* GeNi7PdSi7 [Pm], neutral Si vacancy (V_Si) (site 4 of 7), relative to the pure elements, supercell of 32 atoms: vdW-DF2 (remark: doubtful: it includes the strain energy of another functional's geometry) defect formation enthalpy ΔH_f -0.2 eV
* Mg2S2Te3Zn3 [Cm], neutral Zn vacancy (V_Zn) (site 2 of 3), relative to the pure elements, supercell of 30 atoms: PET-OMat-S (machine-learned potential) defect formation enthalpy ΔH_f 2.3 eV
* AlAs2Ga5N4 [Cm], neutral As vacancy (V_As) (next to 2 Al and 2 Ga), relative to the pure elements, supercell of 36 atoms: PBEsol defect formation enthalpy ΔH_f 0.0 eV
* Pd4Sn [Fdd2], neutral Pd vacancy (12-fold site), 30-atom cell, Pd-rich: SG4 (remark: doubtful: it includes the strain energy of another functional's geometry) defect formation enthalpy ΔH_f 1.2 eV
* CuCd2GaS4 [Cm], neutral Cd-on-Ga antisite, 32-atom cell, from the pure elements: r²SCAN+D4 defect formation enthalpy ΔH_f 0.4 eV
* Li2PbGeSe4 [I-42m], neutral Se-on-Pb antisite, 32-atom cell, from the pure elements: r2SCAN (remark: doubtful: it includes the strain energy of another functional's geometry) defect formation enthalpy ΔH_f 2.3 eV
* IrPt2CuAl8 [C222], neutral Cu-on-Al antisite (next to 11 Al, 2 Cu and 2 Pt), 36-atom cell, from the pure elements: PBEsol defect formation enthalpy ΔH_f 0.7 eV
* CN3Nb2Ta6 [P2/m], neutral Ta vacancy (V_Ta) (site 2 of 3), relative to the pure elements, supercell of 24 atoms: HSE06 (remark: doubtful: it includes the strain energy of another functional's geometry) defect formation enthalpy ΔH_f 2.9 eV
* SnGe13 [Imm2], neutral Ge interstitial, 28-atom cell, Sn-rich: PBEsol defect formation enthalpy ΔH_f 2.9 eV
* Ca3Ag2Al7 [R-3m], neutral C interstitial, 48-atom cell, from the pure elements: PBEsol defect formation enthalpy ΔH_f 1.8 eV
* Bi2CaCu2O4Se2 [I4/mmm], neutral Bi antisite on the Cu site (Bi_Cu), relative to the pure elements, supercell of 33 atoms: r²SCAN+D3(BJ) defect formation enthalpy ΔH_f 1.0 eV
* CdMgSe3Zn [Cm], neutral Se antisite on the Mg site (Se_Mg), relative to the pure elements, supercell of 36 atoms: AM05 (remark: doubtful: it includes the strain energy of another functional's geometry) defect formation enthalpy ΔH_f 3.8 eV
* C5Nb4Ta [R-3m], neutral C vacancy (V_C) (site 1 of 3), relative to the pure elements, supercell of 40 atoms: PBEsol defect formation enthalpy ΔH_f 0.3 eV
* In6NP5 [Pmm2], neutral N interstitial, 24-atom cell, from the pure elements: SevenNet-l3i5 (machine-learned potential) defect formation enthalpy ΔH_f 1.3 eV
* PdTa3 [Pm-3n], neutral Pd antisite on the Ta site (Pd_Ta), 32-atom host supercell, Pd-rich regime: vdW-DF-cx (remark: doubtful: it includes the strain energy of another functional's geometry) defect formation enthalpy ΔH_f -0.3 eV
* B2 BaTe, neutral Te self-interstitial (Te_i), 32-atom host supercell, Ba-rich regime: TPSS (remark: doubtful: it includes the strain energy of another functional's geometry) defect formation enthalpy ΔH_f 4.4 eV